DFT results

| Formula | Space group | Case | Functional | Result |
|---|---|---|---|---|
| triclinic Cu7GaAl4 | P-1, triclinic | (001) slab, 12.6 Å thin film | r2SCAN meta-GGA | average distance from each atom to its closest neighbor 2.543 angstrom; slab thickness between the outermost nuclei 10.90 angstrom; smallest interatomic separation 2.487 angstrom |
| GaSn2Bi | I-42d | (110) surface, 6.8 Å film | DFT (PBEsol) | average distance from each atom to its closest neighbor 2.746 angstrom; slab thickness between the outermost nuclei 5.500 angstrom; smallest interatomic separation 2.669 angstrom |
| rhombohedral TiV2C2 | R-3m, rhombohedral | (11-20) slab, 8.8 Å thin film | r2SCAN meta-GGA | average distance from each atom to its closest neighbor 1.975 angstrom; slab thickness between the outermost nuclei 7.407 angstrom; smallest interatomic separation 1.877 angstrom |
| monoclinic MgTl2Cl4 | C2/m, monoclinic | (001) slab, 15.1 Å thin film | HSE06 hybrid DFT | average distance from each atom to its closest neighbor 2.659 angstrom; slab thickness between the outermost nuclei 12.41 angstrom; smallest interatomic separation 2.446 angstrom |
| tetragonal MoRu2Al | P4/mmm, tetragonal | (110) slab, 8.4 Å thin film | r2SCAN meta-GGA | average distance from each atom to its closest neighbor 2.557 angstrom; slab thickness between the outermost nuclei 6.684 angstrom; smallest interatomic separation 2.513 angstrom |
| orthorhombic VMo5 | Cmmm, orthorhombic | (100) slab, 6.6 Å thin film | r2SCAN meta-GGA | average distance from each atom to its closest neighbor 2.635 angstrom; slab thickness between the outermost nuclei 4.330 angstrom; smallest interatomic separation 2.605 angstrom |
| tetragonal Hf4SiP | P4/mcc, tetragonal | (101) slab, 8.1 Å thin film | r2SCAN meta-GGA | average distance from each atom to its closest neighbor 2.654 angstrom; slab thickness between the outermost nuclei 6.597 angstrom; smallest interatomic separation 2.566 angstrom |
| orthorhombic Cs2PbBrI3 | Immm, orthorhombic | (100) slab, 8.8 Å thin film | HSE06 hybrid DFT | average distance from each atom to its closest neighbor 3.302 angstrom; slab thickness between the outermost nuclei 6.095 angstrom; smallest interatomic separation 2.878 angstrom |
| cubic AgInBi | F-43m, cubic | (110) slab, 9.6 Å thin film | r2SCAN meta-GGA | average distance from each atom to its closest neighbor 2.914 angstrom; slab thickness between the outermost nuclei 7.274 angstrom; smallest interatomic separation 2.826 angstrom |
| Zr3Ir2NiZnAl2 | Amm2 | (010) surface, 18.3 Å film | r2SCAN meta-GGA | average distance from each atom to its closest neighbor 2.601 angstrom; slab thickness between the outermost nuclei 16.80 angstrom; smallest interatomic separation 2.436 angstrom |
| tetragonal RuRh2Co | P4/mmm, tetragonal | (110) slab, 5.6 Å thin film | DFT (PBEsol) | average distance from each atom to its closest neighbor 2.525 angstrom; slab thickness between the outermost nuclei 3.646 angstrom; smallest interatomic separation 2.476 angstrom |
| W7Ni6 | R-3m | (10-11) surface, 12.2 Å film | r2SCAN meta-GGA | average distance from each atom to its closest neighbor 2.467 angstrom; slab thickness between the outermost nuclei 11.58 angstrom; smallest interatomic separation 2.286 angstrom |
| ZrTiAs | - | (100) film, about 8 Å thick, with Ta for the outermost Ti | DFT (PBEsol) | average distance from each atom to its closest neighbor 2.684 angstrom; thickness between the outermost atoms 5.980 angstrom; shortest interatomic distance between a substituted site and the remainder of the film 2.617 angstrom |
| Ba3Sr | Cmcm | (001) surface, 13.7 Å film | r2SCAN meta-GGA | average distance from each atom to its closest neighbor 4.239 angstrom; slab thickness between the outermost nuclei 10.52 angstrom; smallest interatomic separation 4.202 angstrom |
| monoclinic CoAg3Cu2 | C2/m, monoclinic | (100) slab, 16.4 Å thin film | DFT (PBEsol) | average distance from each atom to its closest neighbor 2.558 angstrom; slab thickness between the outermost nuclei 15.07 angstrom; smallest interatomic separation 2.449 angstrom |
| trigonal CoAuIn3 | P3m1, trigonal | (11-20) slab, 9.0 Å thin film | r2SCAN meta-GGA | average distance from each atom to its closest neighbor 2.659 angstrom; slab thickness between the outermost nuclei 7.130 angstrom; smallest interatomic separation 2.553 angstrom |
| Y7Pd2S2 | - | (010) film, about 15 Å thick (on the ordered crystal's own axes), with La for the outermost Y | DFT (PBEsol) | average distance from each atom to its closest neighbor 2.798 angstrom; thickness between the outermost atoms 13.60 angstrom; shortest interatomic distance between a substituted site and the remainder of the film 2.756 angstrom |
| GdPt2In | P63/mmc | (10-10) surface, 7.9 Å film | DFT (PBEsol) | average distance from each atom to its closest neighbor 2.713 angstrom; slab thickness between the outermost nuclei 6.178 angstrom; smallest interatomic separation 2.630 angstrom |
| orthorhombic Ti3AuAl2 | Cmmm, orthorhombic | (100) slab, 5.8 Å thin film | r2SCAN meta-GGA | average distance from each atom to its closest neighbor 2.718 angstrom; slab thickness between the outermost nuclei 3.916 angstrom; smallest interatomic separation 2.676 angstrom |
| tetragonal Ba2Y2Bi2S | I4/mmm, tetragonal | (100) slab, 10.3 Å thin film | r2SCAN meta-GGA | average distance from each atom to its closest neighbor 2.963 angstrom; slab thickness between the outermost nuclei 8.612 angstrom; smallest interatomic separation 2.592 angstrom |
| orthorhombic Fe5PtPdNi3 | Amm2, orthorhombic | (010) slab, 7.2 Å thin film | DFT (PBEsol) | average distance from each atom to its closest neighbor 2.454 angstrom; slab thickness between the outermost nuclei 5.810 angstrom; smallest interatomic separation 2.360 angstrom |
| orthorhombic Ca2AuGa | Amm2, orthorhombic | (110) slab, 9.1 Å thin film | r2SCAN meta-GGA | average distance from each atom to its closest neighbor 2.832 angstrom; slab thickness between the outermost nuclei 7.629 angstrom; smallest interatomic separation 2.613 angstrom |
| orthorhombic Mg2Ir2Al | Immm, orthorhombic | (010) slab, 8.3 Å thin film | r2SCAN meta-GGA | average distance from each atom to its closest neighbor 2.512 angstrom; slab thickness between the outermost nuclei 7.705 angstrom; smallest interatomic separation 2.348 angstrom |
| In2GaP2Sb | Cm | (010) surface, 4.2 Å film | HSE06 hybrid DFT | average distance from each atom to its closest neighbor 2.431 angstrom; slab thickness between the outermost nuclei 3.221 angstrom; smallest interatomic separation 2.292 angstrom |
| HfTaSe | P4/nmm | sheet, 2 layers | r²SCAN+D3(BJ) | average distance from each atom to its closest neighbor 2.745 angstrom; thickness between the outermost atoms 16.95 angstrom; mean layer spacing 9.780 angstrom |
| tetragonal La5Zn4Al | P4/mmm, tetragonal | (101) slab, 10.9 Å thin film | r2SCAN meta-GGA | average distance from each atom to its closest neighbor 3.151 angstrom; slab thickness between the outermost nuclei 9.885 angstrom; smallest interatomic separation 2.989 angstrom |
| tetragonal Ag8In | I4/mmm, tetragonal | (100) slab, 17.3 Å thin film | r2SCAN meta-GGA | average distance from each atom to its closest neighbor 2.868 angstrom; slab thickness between the outermost nuclei 15.83 angstrom; smallest interatomic separation 2.814 angstrom |
| Li3ClI2 | Imm2 | (100) surface, 8.6 Å film | HSE06 hybrid DFT | average distance from each atom to its closest neighbor 2.445 angstrom; slab thickness between the outermost nuclei 6.985 angstrom; smallest interatomic separation 2.262 angstrom |
| tetragonal YCo2P2 | P4/nmm, tetragonal | (100) slab, 7.7 Å thin film | r2SCAN meta-GGA | average distance from each atom to its closest neighbor 2.315 angstrom; slab thickness between the outermost nuclei 6.391 angstrom; smallest interatomic separation 2.159 angstrom |
| BaSbAsO6 | P312 | (11-20) surface, 10.3 Å film | r2SCAN meta-GGA | average distance from each atom to its closest neighbor 1.921 angstrom; slab thickness between the outermost nuclei 9.847 angstrom; smallest interatomic separation 1.648 angstrom |
| hexagonal Nb2GaN | P63/mmc, hexagonal | (11-20) slab, 7.8 Å thin film | DFT (PBEsol) | average distance from each atom to its closest neighbor 2.245 angstrom; slab thickness between the outermost nuclei 6.452 angstrom; smallest interatomic separation 1.989 angstrom |
| orthorhombic AlSiP3 | Pnma, orthorhombic | (001) slab, 9.1 Å thin film | r2SCAN meta-GGA | average distance from each atom to its closest neighbor 2.237 angstrom; slab thickness between the outermost nuclei 7.664 angstrom; smallest interatomic separation 2.113 angstrom |